First-principles data

DFT (LDA) predicts that Ta2Pd4Hg3 in #12 (remark: doubtful: it includes the strain energy of another functional's geometry) has an enthalpy of formation of -0.27 eV/atom.

SevenNet-0 (machine-learned potential) gives TiRhCoZn in #216 an enthalpy of formation of -0.55 eV/atom.

r²SCAN+D3(BJ) predicts that C6H6N2OTe2 in #4 has an enthalpy of formation of 0.02 eV/atom.

PET-MAD-S 1.6 (machine-learned potential) predicts that NaAlAs in #12 has an enthalpy of formation of -0.55 eV/atom.

r²SCAN+D3(BJ) predicts that W2MoSe3STe2 in P1 (P1 order with 38% unlike pairs) has an enthalpy of formation of -0.54 eV/atom.

AM05 predicts that Au4Ga3Sb3 in #156 has an enthalpy of formation of -0.06 eV/atom.

DFT-HSE06 predicts that Hf6CO2 in P-31m has an enthalpy of formation of -1.38 eV/atom.

DFT-r2SCAN gives a two-dimensional crystal of GeBiSbSe4 an enthalpy of formation of -0.26 eV/atom.